- clean m-HfO2(-111), surface O atom (bonded to 2 Hf; level with the surface's top heavy atom; one of 3 alike): PBEsol ΔSCF on r²SCAN+rVV10 geometries (remark: its lab check passed, but had no case like this) O 1s photoelectron peak position on a vacuum-referenced binding-energy scale calibrated with one experimental line 534.57 eV, O 1s core-level shift with respect to the substrate line -1.08 eV
- AlMo3 [Pm-3n], randomly distributed substitutional Mo on Al sites, 3.1 per 100 lattice sites, or 12% of the Al sites: GGA-PBEsol g(E_F), electronic density of states per atom at the Fermi level 0.49 states/(eV atom)
- clean NiAl(110), C atom (bonded to 3 H and N; C-N 1.47 Å; one of 6 alike) of intact adsorbed Ti(NMe2)4, coverage 1.08 per nm²: RPBE ΔSCF on r²SCAN+rVV10 geometries (remark: not checked against measurements) C 1s binding energy shift with respect to C bound to 3 H and one N in gas-phase TDMAT (work function of the adsorbate-free surface added) -0.79 eV
- sapphire (aluminum(III) oxide), V_Al–Mg_Al center, charge -1, spin 1/2, about C1 symmetry: r²SCAN on HSE06 geometries (remark: the ground state is unsure) sum of Al atomic spin populations -0.01 electrons, sum of Mg atomic spin populations 0.00 electrons, sum of O atomic spin populations 1.01 electrons